- α-Al2O3 [R-3c, rhombohedral], fluorine–chlorine defect pair (F_O–Cl_O), charge +1, spin 1/2, about C1 symmetry, nucleus: O with 4 Al at 1.83 to 2.04 Å, 2.04 Å from the atom with the most spin: PBEsol on HSE06 geometries (remark: this charge is never the stable one) isotropic hyperfine interaction with the oxygen-17 nucleus -126 MHz, anisotropic part b of the ¹⁷O hyperfine interaction (A∥ = a_iso + 2b) -9.38 MHz, ¹⁷O nuclear quadrupole coupling e²Qq/h 3.00 MHz, atomic spin population (Voronoi partitioning) 0.080 electrons
- MgO [Fm-3m], N on O's site next to Na on Mg's site, charge 0, spin 1, about C2v symmetry, nucleus: O with 6 Mg at 2.09 to 2.13 Å, 2.92 Å from the atom with the most spin, mean of 4 alike: HSE06 isotropic hyperfine interaction with the oxygen-17 nucleus -2.68 MHz, anisotropic part b of the ¹⁷O hyperfine interaction (A∥ = a_iso + 2b) -3.25 MHz, ¹⁷O nuclear quadrupole coupling e²Qq/h 0.54 MHz, asymmetry parameter of the electric-field-gradient (EFG) tensor 0.84, atomic spin population (Voronoi partitioning) 0.033 electrons, integrated s spin density inside the atomic PAW sphere 0.001 electrons
- quartz (SiO2) [P3221, trigonal], zirconium–sulfur defect pair (Zr_Si–S_O), charge +3, spin 1/2, about C1 symmetry, nucleus: O with 2 Si at 1.59 to 1.64 Å, 3.01 Å from the atom with the most spin: HSE06 isotropic hyperfine interaction with the oxygen-17 nucleus -5.80 MHz, anisotropic part b of the ¹⁷O hyperfine interaction (A∥ = a_iso + 2b) -1.84 MHz, ¹⁷O nuclear quadrupole coupling e²Qq/h -5.92 MHz, asymmetry parameter of the electric-field-gradient (EFG) tensor 0.21, atomic spin population (Voronoi partitioning) 0.011 electrons, integrated s spin density inside the atomic PAW sphere 0.001 electrons
- rutile GeO2, platinum dopant on a germanium site, charge +1, spin 1/2, about D2h symmetry, nucleus: O with 3 Ge at 1.88 to 1.90 Å, 3.92 Å from the atom with the most spin, mean of 8 alike: DD-PBE0 on HSE06 geometries isotropic hyperfine interaction with the oxygen-17 nucleus -0.53 MHz, anisotropic part b of the ¹⁷O hyperfine interaction (A∥ = a_iso + 2b) -1.26 MHz, ¹⁷O nuclear quadrupole coupling e²Qq/h 7.95 MHz, atomic spin population (Voronoi partitioning) 0.006 electrons